PuAl3 [Pm-3m], neutral Al vacancy, 32-atom cell
functional: HSE06
remark: not the ground state
density of states N(E) averaged over approximately E_F ± 0.4 eV: 0.347 states/eV per atom
spin polarization around the Fermi energy: -1.07 %
total spin magnetic moment of the cell: 41.72 Bohr magnetons
largest local magnetic moment (spin contribution): 4.782 Bohr magnetons

InAgSr₆ [C2/m]
functional: vdW-DF3-opt1
density of states N(E) averaged over approximately E_F ± 0.4 eV: 1.002 states/eV per atom

Al₂Pd₄Mg₃ [P3̄m1]
functional: r2SCAN
density of states N(E) averaged over approximately E_F ± 0.4 eV: 0.357 states/eV per atom

BiSn₃Sc₂ [I4₁/amd]
functional: PBEsol
remark: doubtful: it relaxed to a cell whose proportions differ from the given one's by over 8%
density of states N(E) averaged over approximately E_F ± 0.4 eV: 0.487 states/eV per atom

La2Ni4GeP3 [Cmm2], Sb substituting for P (site 3 of 3), 1 in 9
functional: AM05
density of states N(E) averaged over approximately E_F ± 0.4 eV: 0.497 states/eV per atom

BaIrNiSi2 [I-4m2]
functional: HISS
density of states N(E) averaged over approximately E_F ± 0.4 eV: 0.350 states/eV per atom

ZnPt₃La₄ [Pmm2], Hg substitutional on Zn, sublattice concentration 1/4
functional: r2SCAN
density of states N(E) averaged over approximately E_F ± 0.4 eV: 0.767 states/eV per atom

Ga₄Mg₂Ca₃ [C2/m]
functional: vdW-DF-cx
density of states N(E) averaged over approximately E_F ± 0.4 eV: 0.471 states/eV per atom